Formula; Symmetry; System; Theory; Remark; Result
amorphous In-Ga-Zn oxide (In:Ga:Zn = 1:4:1); -; "Ga atom (neighbours O at 1.87, 1.88, 2.03 and 2.08 Å; H at 1.56 Å; nearest metal Ga at 2.90 Å; 1.56 Å from the defect) at an O vacancy holding one H (charge -1; as H on metal; the missing O was bonded to 3 Ga; nearest metals Ga at 1.5 Å, Ga at 1.6 Å, Ga at 2.1 Å, Ga at 2.7 Å and Ga at 3.4 Å)"; HSE06 on r2SCAN geometries; "such values missed their lab check; a learned potential made the glass; metals trap two of the electrons, and in HSE06 such forms are almost never as stable as charge +1"; "⁷¹Ga quadrupolar coupling constant C_Q 37.2 MHz; quadrupolar asymmetry parameter ηQ 0.66"
bare Ru(0001) slab; -; "tricarbonyl(2,3-dimethylbutadiene)ruthenium adsorbed on a full inhibitor layer of 3-hexyne (bound by hexyne → C6H9* + ½ H2; 3.2 per nm²), supercell area of 1.57 nm²"; optB88-vdW//r2SCAN+rVV10; not checked against measurements; molecular ΔE_ads (negative for binding) -0.57 eV
single Al adatom on θ-TaN(0001), with a full layer of NH in the places of the next N; -; -; rev-vdW-DF2; "the same calculation in r2SCAN+rVV10 missed its lab check on barriers; an idealized termination"; minimum activation energy for surface diffusion by hopping 0.733 eV
interstitial H in amorphous InGaZnO4; -; mean over samples, Fermi level at the conduction band minimum, against ½H2; DD-PBE0; "a learned potential made the glass; the activation energy is too high, to judge by measurements"; sum of the lowest formation energy and the long-range migration barrier, charge +1 0.73 eV
diffusion of the interstitial C along the Σ5 (210)[001] symmetric tilt grain boundary in CsCl-type NiAl; -; -; RPBE; not checked against measurements; defect segregation energy, E_seg, from the NiAl bulk to the boundary (negative for attraction) -1.57 eV
Be-doped wurtzite ZnO with Be on 8.33% of cation sites; -; (0001) film, -1% biaxial strain, one Zn44Be4O48 SQS; r2SCAN+rVV10; -; "effective coordination number of zinc 4.0; average bond length of Zn 1.958 Å; effective coordination number of beryllium 4.0; average bond length of Be 1.681 Å; effective coordination number of oxygen 3.8; average bond length of O 1.914 Å"
C2H6(ads) → 2 CH3(ads) on Ir(111); -; -; rev-vdW-DF2; "this method missed its lab check; only an estimate, as no saddle converged"; "activation energy (Ea) relative to the adsorbed reactant state 1.70 eV; Ea,app (from the gas-phase reactant) 1.43 eV"
molybdenum; Im-3m, No. 229; freestanding 1.12-nm-thick (110)-oriented thin film, thickness: 5 atomic layers, adsorbate: H (ordered, top side only), coverage: 7.1 atoms/nm²; PBEsol on rescaled r2SCAN geometries; not checked against measurements; surface binding energy per adsorbed H atom with respect to ½ H2 (negative if favourable, not ZPE-corrected) -0.88 eV
5-layer stack of BN in Ab Bc Cb Ac Cb stacking; -; sites labeled bottom to top, uppercase for anions and lowercase for cations; r2SCAN+rVV10; -; lattice constant a (taken from the isolated layer and kept fixed) 2.498 Å
gas-phase dissociation Mo(NtBu)Me2 → MoMe2 + NtBu; -; -; PBE0-D3(BJ)//ωB97X-D3(BJ); not checked against measurements; bond strength (BDE, 0 K) 4.32 eV
Ruddlesden-Popper phase Sr3Ti2O7; -; (001) film at +1% biaxial strain, space group Fmm2, the ideal Ruddlesden-Popper cell's axes a ≤ b, single domain at 0 K and fixed strain; PBEsol; "the same calculation in r2SCAN+rVV10 missed its lab check; functionals disagree on whether it's polar; the cell is polar, so this may be a frozen ferroelectric's response; its symmetry isn't settled"; "minimum eigenvalue of the total (electronic + ionic) dielectric tensor 27.0; middle principal value of the diagonalised static permittivity tensor 590; static dielectric constant κ along the highest-permittivity principal axis 1420"
7 at.% F-doped silica glass (SiOF) modeled as Si36F8O68; -; one triplet O2 molecule, site of lowest insertion energy in one supercell, nearest atom of the unperturbed glass 3.15 Å from its center, tightest contact O–O 3.05 Å; PBE0-D3(BJ) on r2SCAN+rVV10 geometries; "not checked against measurements; the glass is a bond-switching model; the search can miss sites where the gas takes an electron or reacts"; energy of solution from the gas phase (negative if energetically favourable) -0.21 eV
Cu_W in free-standing monolayer 2H-WSe2; -; -; rev-vdW-DF2; -; thermodynamically stable charge state with the Fermi level at mid-gap 0.00 e
titanium diboride; P6/mmm, No. 191; 1/3[11-20](0001) slip, interplanar spacing 1.61 Å at the slip plane; LDA on r2SCAN geometries; not checked against measurements; unstable stacking fault energy γ_usf with relaxation only normal to the slip plane 4128 mJ/m²
gas-phase reaction Sb(tBu)3 → Sb(tBu)2 + tBu; -; -; r2SCAN-D4//PBE0-D3(BJ); -; bond dissociation enthalpy (BDE) at 298 K 164.4 kJ/mol
clean (100)-oriented TiN surface; -; "reaction [C2H6N]* + Ru(dmbd)(CO)3 → [C2H6N]Ru(dmbd)(CO)2* + CO (Ru(dmbd)(CO)3 = tricarbonyl(2,3-dimethylbutadiene)ruthenium) at a full inhibitor layer of bis(dimethylamino)dimethylsilane (bound by SiMe2(NMe2)2 → SiC4H12N* + C2H6N*; 1.1 per nm²), supercell area of 1.78 nm²"; r2SCAN+rVV10; not checked against measurements; ΔE, separated reactants → separated products 0.65 eV
Al3Sc; Pm-3m; W on Sc's site at the antiphase boundary on (111), with a shift of 1/2[1-10]; r2SCAN (VASP); -; "Bader charge on W at the site closest to the fault plane -2.8 e; d_min(W–Al) at the site closest to the fault plane 2.674 Å; distance of the W atom from its nominal position when occupying the site nearest the fault plane 0.12 Å; Bader charge on W in the bulk-like region far from the fault -2.5 e; distance from W to its nearest Al neighbor in the bulk-like region far from the fault 2.826 Å; distance of the W atom from its ideal site in the bulk-like region far from the fault 0.01 Å"
cubic diamond (carbon); -; (B_C + V_C) complex, charge 0, spin 1/2, about Cs symmetry, nucleus: C with 4 C at 1.51 to 1.56 Å, 1.51 Å from the atom with the most spin, mean of 2 alike; HSE06; may be spin-contaminated; "isotropic ¹³C hyperfine coupling constant -15.1 MHz; axial component b of the carbon-13 hyperfine tensor (A∥ = a + 2b) 1.47 MHz; Voronoi spin population of the atom 0.000 electrons; net s-electron spin within the atom's projector augmented-wave sphere -0.002 electrons; p-orbital spin population in the atom's PAW sphere -0.008 electrons"
V_O in amorphous In-Ga-Zn-O (In:Ga:Zn = 1:1:2 at. ratio); -; averaged over 3 sites, each O site surrounded by 2 Ga + 1 Zn, Fermi level at the conduction band minimum, referenced to ½O2; HSE06; "a learned potential made the glass; not checked against measurements"; E_f (q = +2) 3.77 eV
amorphous silicon nitride with 20 at.% incorporated H (SiN:H, simulated as Si44N62H26); -; one CO molecule, lowest-energy solute site in one amorphous cell, centred 2.91 Å from the nearest atom of the solute-free host, minimum solute–host separation r(C–H) = 2.39 Å; PBE0-D3(BJ) on r2SCAN+rVV10 geometries; "not checked against measurements; the glass is a bond-switching model; for the intact gas, which may also react with the glass"; energy of solution from the gas phase (negative if energetically favourable) -0.45 eV
amorphous SiO2 with 4.1 OH per nm²; -; "reaction Ru(PhEt)(Et-chd) → Ru(PhEt)* + Et-chd (Ru(PhEt)(Et-chd) = (1-ethyl-1,4-cyclohexadiene)(ethylbenzene)ruthenium) at a full inhibitor layer of trimethoxy(propyl)silane (bound by Si(nPr)(OMe)3 + H* → SiC5H13O2* + CH4O; 2.8 per nm²), 1.45 nm² cell"; optB88-vdW//r2SCAN+rVV10; "not checked against measurements; from a constrained structure, not a true saddle; one patch of a glass that a learned potential made; the slab has a lower form"; "apparent activation energy relative to the separated reactants 5.10 eV; ΔETS = ETS(with inhibitor) − ETS(without inhibitor), best site on each surface 5.13 eV"
gaseous NiCp(OH); -; name: (cyclopentadienyl)(hydroxo)nickel; B2GP-PLYP-D3(BJ)//ωB97X-D3(BJ); "not checked against measurements; the double hybrid and the other functionals disagree"; "vertical electron affinity (VEA) 1.31 eV; adiabatic electron affinity 1.70 eV; anion vertical electron detachment energy (VEDE) 2.32 eV"
pseudomorphic Si0.75Ge0.25(001)-2×1 on the Si lattice (−1.0% strain), with co-adsorbed H on sites surrounding the reaction site; -; "reaction Ge2H6(g) → GeH3* + GeH3* (dissociative adsorption; GeH3 goes to the Ge atom and GeH3 to the Si atom) at the two atoms of one dimer (bare Si and bare Ge), surface supercell of 2.36 nm²"; r2SCAN+rVV10; one random arrangement of the alloy; "R(Ge-Ge) in the transition-state geometry, new bond 2.75 Å; R(Ge-Si) in the transition-state geometry, new bond 2.92 Å; transition-state interatomic distance of the Ge–Ge bond broken in the reaction 2.64 Å; minimum possible magnitude of the imaginary frequency at the saddle point 219 cm⁻¹"
Ti substituting for Co at the coincidence interface of Si-terminated CoSi2(111) with Ta-terminated WC-type TaN(0001); -; one solute per 0.86 nm² of interface, lattice-matched at 7:12 surface cells with a 10.9° twist, mismatch strain of -2.2% and -2.2% taken up by TaN; RPBE; "the same calculation in r2SCAN missed its lab check; an idealized interface, with no sites tried inside the TaN; the conductor would break within itself first"; ΔW_sep per solute atom (Rice-Wang), solute on the TaN fracture surface, negative for embrittlement 1.35 eV